| Formula | Space group | Theory | net magnetization [Bohr magnetons per atom] |
|---|---|---|---|
| VMnGaC | P-3m1, No. 164 | r2SCAN | 0.61 |
| Pt2MnGe | Cmcm, No. 63 | r2SCAN | 1.07 |
| KMnTiSe3 | P-1, No. 2 | r2SCAN | 0.00 |
| Sc3MnRu2 | P4/mmm, No. 123 | r2SCAN | 0.00 |
| NaV(SO4)2 | R-3, No. 148 | r2SCAN+U | 0.17 |
| Ca6In2NF | Fm-3m, No. 225 | r2SCAN | 0.06 |
| vanadium(IV) carbonate | I-42d, No. 122 | r2SCAN+U | 0.00 |
| BaInTeO6 | P312, No. 149 | r2SCAN | 0.11 |